First-principles data

- Cu6ZnSi (space group Fm-3m): r²SCAN density 8.41 g/cm³, energy above competing phases 20 meV/atom, cohesive energy 3.75 eV/atom, states at Fermi level 0.28 per eV per atom
- disodium ditungstate (space group Cmc2_1): r²SCAN density 6.34 g/cm³, energy above competing phases 9 meV/atom, cohesive energy 5.77 eV/atom
- K2CeTe3O12 (space group R-3m): r²SCAN density 4.51 g/cm³, energy above competing phases 41 meV/atom, cohesive energy 4.28 eV/atom
- Ba2CdTe3 (space group Pnma): r2SCAN+rVV10 density 5.68 g/cm³, energy above competing phases -5 meV/atom, cohesive energy 3.78 eV/atom
- MnAl2Si (space group P6_3/mmc): r²SCAN density 4.17 g/cm³, energy above competing phases 58 meV/atom, cohesive energy 3.96 eV/atom, states at Fermi level 0.30 per eV per atom
- Hf15SiO32 (space group P1): r2SCAN+rVV10 density 9.83 g/cm³, energy above competing phases 52 meV/atom, cohesive energy 7.86 eV/atom
- CuCdAlS3 (space group Cm): r²SCAN density 4.05 g/cm³, energy above competing phases 28 meV/atom, cohesive energy 3.79 eV/atom
- Fe5Ga2Si (space group I4/mmm): r²SCAN density 7.58 g/cm³, energy above competing phases 45 meV/atom, cohesive energy 4.33 eV/atom, states at Fermi level 0.54 per eV per atom